Simulation summary

Compound; Symmetry; Case; Method; Remark; E_b of interstitial He to the vacancy (no ZPE, E_b > 0 for attraction) [eV]; Vacancy trap binding energy for the helium interstitial (attraction positive, r2SCAN ZPVE included) [eV]
IrSi; Pnma; He trapped at a vacancy of Ir, He next to 6 Si and 4 Ir; r2SCAN+rVV10 on rescaled r2SCAN geometries; not checked against measurements; 1.92; 1.96
TaN; P-62m; He trapped at a vacancy of Ta, the lowest of the inequivalent Ta sites, He next to 6 N and 2 Ta; RPBE on rescaled r2SCAN geometries; not checked against measurements; 3.89; 3.89